PdSnTe in Pca2$_1$ | r2SCAN+rVV10 | cell volume per atom 23.3 Å³ per atom
LuCo2Si2 in I4/mmm | r2SCAN | planar-surface α$_s$ 44 % | −Re(ε)/Im(ε) at a wavelength of 633 nm 0.25 | reflectivity at 633 nm 52 % | ΔR between polarizations at 633 nm 26 points | ω$_p$,mid/ω$_p$,max (principal values) 0.69
GaGe$_2$Sb in R3m | PBEsol, quasi-harmonic to first order | average linear thermal expansion coefficient at 300 K (PBEsol) 6.9 ppm/K | mean linear CTE (300–1000 K, PBEsol) 7.4 ppm/K | thermodynamic Gruneisen parameter γ$_{th}$ from PBEsol at T = 300 K 0.77 | PBEsol temperature derivative of pressure at constant volume at 300 K 1.16 MPa/K
antimony(III) oxide fluoride in P2$_1$ | r2SCAN+rVV10 | net spin moment 0.00 μ_B/atom
KCu$_2$TaS$_4$ in P2, gap: own, wavelength: 589, thickness: 500 | r2SCAN+rVV10 | computed absorption onset offset E$_{onset}$ − E$_g$ 0.24 eV | computed Kane energy E$_P$ of the lowest direct interband transition 0.25 eV | spread in the absorption edge across light polarizations 0.26 eV | absorption coefficient at 589 nm 0.00 per μm | theoretical maximum solar cell efficiency for a film 500 nm thick 12.6 % | refractive index at 589 nm 2.64
SbAsTe$_2$I$_2$ in P3m1 | r2SCAN+rVV10 | ΔH$_f$ -0.18 eV atom⁻¹
KTbCr$_2$O$_8$ in P2$_1$2$_1$2$_1$ | r2SCAN | low-frequency dielectric constant 10.1
calcium metaphosphate in Pbca, nonmagnetic calculation | r2SCAN | density 2.47 g/cm³ | cohesive energy (E$_{coh}$) 5.56 eV atom⁻¹; vs measured: CaP2O6 (phase not stated): density = 2.82 g/cm³ (298 K)